Simulation summary

MnS [R-3m], neutral H interstitial, 28-atom cell, Mn-rich / r²SCAN+rVV10 (remark: doubtful: it includes the strain energy of another functional's geometry) / formation energy: 1.97 eV
GeSi2N4 [Pm], neutral N vacancy (site 4 of 8), 28-atom cell, from the pure elements / PBE / formation energy: 4.33 eV
hexagonal dilithium peroxide, neutral V_Li center (site 2 of 2), 32-atom supercell, Li-rich conditions / r²SCAN / formation energy: 3.81 eV
rock-salt ZrN [Fm-3m], neutral H interstitial, 54-atom cell, Zr-rich / PBE (remark: doubtful) / formation energy: 1.56 eV
orthorhombic lead metastannate [Cmcm, #63], neutral V_Sn center, 30-atom supercell, referenced to the pure elements / r²SCAN+rVV10 (remark: doubtful: it includes the strain energy of another functional's geometry) / formation energy: 8.49 eV
theta-aluminum(III) oxide, neutral V_O center (site 1 of 3), 30-atom supercell, Al-rich conditions / PET-OMat-S (machine-learned potential) / formation energy: 1.43 eV
orthorhombic Li2Ga [Cmcm, #63], neutral V_Li center (14-fold site), 36-atom supercell, Ga-rich conditions / LAK (remark: doubtful: it includes the strain energy of another functional's geometry) / formation energy: 0.36 eV
monoclinic BiSb3S2Te4 [Cm, #8], neutral V_S center (next to 3 Sb), 30-atom supercell, referenced to the pure elements / PET-OMat-S+D3(BJ) (machine-learned potential) / formation energy: 1.47 eV
trigonal TaNbSSe3 [P3m1, #156], neutral S_Ta center (next to 6 Se), 36-atom supercell, referenced to the pure elements / PET-MAD-S 1.6 (machine-learned potential) (remark: doubtful: it includes the strain energy of another functional's geometry) / formation energy: 4.52 eV
SnS2, neutral S vacancy in a sheet, 36-atom cell, Sn-rich / PBEsol / formation energy: 1.13 eV
triclinic WMoS2Se2 [P1, #1], neutral S_Se center (site 4 of 4), 24-atom supercell, referenced to the pure elements / PBE+D3(BJ) (remark: doubtful: it relaxed to a cell whose proportions differ from the given one's by over 8%) / formation energy: -0.55 eV
rhombohedral AlInO3 [R3c, #161], neutral V_Al center, 40-atom supercell, referenced to the pure elements / LDA / formation energy: 13.12 eV
tungsten(IV) selenide, neutral W_Se center in a sheet, 36-atom supercell, W-rich conditions / PBE / formation energy: 5.38 eV
CdZn2S3 [P3m1], neutral Cd vacancy (site 1 of 2), 36-atom cell, from the pure elements / PBE / formation energy: 3.52 eV
vanadium(IV) sulfide, neutral S_V center in a sheet, 36-atom supercell, V-rich conditions / PBEsol / formation energy: 5.06 eV
2H-WS2 [P63/mmc], neutral S vacancy, under +2.4% of biaxial strain in the (0001) plane, 24-atom cell, W-rich / MACE-MPA-0+D3(BJ) (machine-learned potential) / formation energy: 2.17 eV
α-trigermanium tetranitride, neutral V_Ge center (site 2 of 2), 28-atom supercell, N-rich conditions / MACE-MPA-0+D3(BJ) (machine-learned potential) / formation energy: 8.49 eV
chalcopyrite AISe [I-42d, #122], neutral Ag_Se center, 32-atom supercell, referenced to the pure elements / LDA (remark: doubtful: it includes the strain energy of another functional's geometry) / formation energy: 2.55 eV
Ga4Te2SeS [P3m1], neutral Ga interstitial, 32-atom cell, from the pure elements / PBE+D3(BJ) (remark: doubtful) / formation energy: 1.21 eV
trigonal InGaPSb [P3m1, #156], neutral In_Sb center, 36-atom supercell, referenced to the pure elements / PBE / formation energy: 0.64 eV
CdInAlO4 [R3m], neutral Cd vacancy, 28-atom cell, from the pure elements / LAK (remark: doubtful: it includes the strain energy of another functional's geometry) / formation energy: 5.36 eV
Sc3InN4 [R-3m], neutral N vacancy (next to 6 Sc), 32-atom cell, from the pure elements / SevenNet-0 (machine-learned potential) / formation energy: 3.90 eV
hexagonal scandium oxysulphide [P63/mmc, #194], neutral V_Sc center, 30-atom supercell, referenced to the pure elements / MACE-MPA-0 (machine-learned potential) / formation energy: 8.61 eV
rhombohedral CoNiSi4 [R-3m, #166], neutral Co_Si center (next to 4 Ni), 48-atom supercell, referenced to the pure elements / SevenNet-l3i5 (machine-learned potential) / formation energy: -0.15 eV